Compound & Symmetry & Functional & Volume-specific absorption cross-section σ$_{abs}$/V of a small sphere in H₂O (400–700 nm) [μm²/μm³] & Volume-specific absorption cross-section σ$_{abs}$/V of a small sphere in H₂O (700–1350 nm) [μm²/μm³] \\
\hline
tetragonal V$_{5}$Ru$_{2}$Rh intermetallic & I4/mmm & DFT-r2SCAN & 8.2 & 3.3 \\